Simulation summary

crystal, symmetry, method, calculated difference between the minimum direct gap and the fundamental gap with the TASK functional [eV]
ZnBe2Se3, Imm2, TASK, 0.17
MgAl2GeN4, Pmn2_1, TASK, 0.00
wurtsalt ZnZrN2, -, TASK, 0.65
Sr2Ga2S5, P-3m1, TASK, 0.00
Ti(SeO3)2, P2_1/c, TASK, 0.01
Zn3ScGaO6, R3m, TASK, 0.00
ordered Mg0.2Zn0.8O, P3m1, TASK, 0.00
KGaSb4, Pnma, TASK, 0.00